Calculated properties

At the PBEsol level, PdPt4Te in Cm (remark: doubtful: the cell and its end members may not have kept one structure) shows an energy of mixing from Pd5Te and Pt5Te in the C2/m structure of -21.41 meV/atom.